First-principles data

* gaseous MoO2HCl⁺, doublet, rearranged, cation of: chlorohydridodioxomolybdenum: ωB97X-D3(BJ) lowest Hirshfeld spin population on one O atom -0.01, highest Hirshfeld spin population on one O atom 0.04, Hirshfeld spin population on the H atom 0.00, Hirshfeld spin population on the Cl atom 0.04